DFT results

## O vacancy near the interface of monoclinic ZrO₂ with its (001) face on amorphous SiO₂, 0.8 Å into monoclinic ZrO₂ from interface 2, site bonded to 2 Zr
HISS results
remark: one site in one model; one charge is only metastable; the same calculation in HSE06 missed its lab check
(-1/-2) charge transition level above the VBM of monoclinic ZrO₂: 6.42 eV